With DFT-r2SCAN, we obtain for the point defect B_i in EuPd3 in Pm-3m a binding energy for single-B insertion of 1.89 eV and a ΔV on adding one B atom of 6.1 Å3.